- ordered Sr0.2Ca0.8O (101) (C2/m): band alignment in G0W0 (on r2SCAN's bands) G₀W₀ ionization energy (IE) of the lowest-energy facet 5.66 eV, electron affinity χ at the G_0W_0 level -0.62 eV
- Mg4TiN4 (magnesium titanium nitride) (Cmcm), (110) facet: G0W0 from r2SCAN, with the vacuum from r2SCAN G₀W₀ ionization energy (IE) of the lowest-energy facet 4.66 eV, electron affinity χ of the lowest-energy surface from G_0W_0 1.19 eV
- defect chalcopyrite zinc thiogallate (100): band alignment in G0W0 (on r2SCAN's bands) (remark: about 0.6 eV less on a face of like energy) G₀W₀ ionization energy (IE) of the lowest-energy facet 8.37 eV, electron affinity χ at the G_0W_0 level 4.35 eV
- BaSrHfSnO6 (100) (F-43m): band alignment in G0W0 (on r2SCAN's bands) (remark: from the mean of two faces 1.3 eV apart; the crystal distorts in a learned potential) G₀W₀ ionization energy (IE) of the lowest-energy facet 6.39 eV, electron affinity χ at the G_0W_0 level -0.12 eV
- AgMgGaTe3 (silver magnesium gallium telluride) (Cm), (010) facet: band alignment in G0W0 (on r2SCAN's bands) G₀W₀ ionization energy (IE) of the lowest-energy facet 5.77 eV, electron affinity χ at the G_0W_0 level 4.49 eV
- Li2BeSiO4 (Pc), (010) surface: band alignment in G0W0 (on r2SCAN's bands) G₀W₀ ionization energy (IE) of the lowest-energy facet 9.19 eV, electron affinity χ of the lowest-energy surface from G_0W_0 -0.66 eV
- HgCd2Te3 (mercury cadmium telluride) (Cc), (010) facet: band alignment in G0W0 (on r2SCAN's bands) G₀W₀ ionization energy (IE) of the lowest-energy facet 6.06 eV, electron affinity χ at the G_0W_0 level 5.01 eV
- cesium sodium yttrium chloride (111) (Fm-3m): band alignment in G0W0 (on r2SCAN's bands) (remark: about 1.4 eV more on a face of like energy) G₀W₀ ionization energy (IE) of the lowest-energy facet 8.26 eV, electron affinity χ of the lowest-energy surface from G_0W_0 -0.19 eV
- ordered Mg0.2Zn0.8Te (10-10) (P3m1): band alignment in G0W0 (on r2SCAN's bands) G₀W₀ ionization energy (IE) of the lowest-energy facet 6.34 eV, electron affinity χ at the G_0W_0 level 3.70 eV
- orthorhombic perovskite SZO (010) (Pnma): band alignment in G0W0 (on r2SCAN's bands) (remark: from the mean of two faces 1.6 eV apart; about 1.6 eV more on a face of like energy) G₀W₀ ionization energy (IE) of the lowest-energy facet 6.37 eV, electron affinity χ at the G_0W_0 level 0.43 eV
- RaAl2O4 (radium aluminum oxide) (P6322), (0001) facet: band alignment in G0W0 (on r2SCAN's bands) (remark: from the mean of two faces 1.3 eV apart) G₀W₀ ionization energy (IE) of the lowest-energy facet 7.51 eV, electron affinity χ at the G_0W_0 level 1.02 eV
- Na2HfSi2O7 (1-10) (P-1): band alignment in G0W0 (on r2SCAN's bands) G₀W₀ ionization energy (IE) of the lowest-energy facet 8.32 eV, electron affinity χ at the G_0W_0 level 0.41 eV
- BaBe(PO4)F (Cc), (010) surface: band alignment in G0W0 (on r2SCAN's bands) G₀W₀ ionization energy (IE) of the lowest-energy facet 9.64 eV, electron affinity χ of the lowest-energy surface from G_0W_0 -0.15 eV
- InAl2N3 (indium aluminum nitride) (P63mc), (10-10) facet: band alignment in G0W0 (on r2SCAN's bands) G₀W₀ ionization energy (IE) of the lowest-energy facet 6.14 eV, electron affinity χ at the G_0W_0 level 3.34 eV
- orthorhombic perovskite praseodymium gallate (100): band alignment in G0W0 (on r2SCAN's bands) (remark: about 0.7 eV less on a face of like energy; 4f levels left out) G₀W₀ ionization energy (IE) of the lowest-energy facet 8.15 eV, electron affinity χ of the lowest-energy surface from G_0W_0 2.02 eV
- scheelite-type CaMoO4 (I41/a), (001) surface: band alignment in G0W0 (on r2SCAN's bands) G₀W₀ ionization energy (IE) of the lowest-energy facet 8.86 eV, electron affinity χ of the lowest-energy surface from G_0W_0 3.19 eV